Compound	System	Functional	Remark	Segregation energy E_seg relative to the slab center (negative = favorable) [eV per N]
polar o-phase (Pca21) Hf0.5Zr0.5O2 (111) film with 6 layers of metal ions and vacuum on both sides	polar axis c, Hf and Zr in alternate planes, with 1 × (OH⁻ added on the positive face and H⁺ added on the negative face), doped with 2 N for O and 1 O vacancy per 45 Å² cell, dopants in the outermost cation layer at the polarization's negative face	one-shot HSE06 on r2SCAN+rVV10 orbitals and geometries	the same calculation in r2SCAN+rVV10 missed its lab check; includes a lasting rearrangement of the host	-0.686
a free-standing (0001) film of 7 cation layers cut from α (corundum, R-3c) Al2O3	indexed on a 4.8 × 4.8 × 13.0 Å cell, 2×2 cell, bare, doped with 2 N for O and 1 O vacancy per 78 Å² cell, dopants in the outermost cation layer	r2SCAN on r2SCAN+rVV10 geometries	the same calculation in r2SCAN+rVV10 missed its lab check	-0.558